Simulation summary

| Compound | Space group | Functional | Hole effective mass along a [mₑ] | Hole eff. mass (c direction) [mₑ] | b-axis hole mass m_h,b [mₑ] |
|---|---|---|---|---|---|
| LaMnInSe3 | Cmcm | r2SCAN+rVV10 | 0.52 | 1.2 | 1.6 |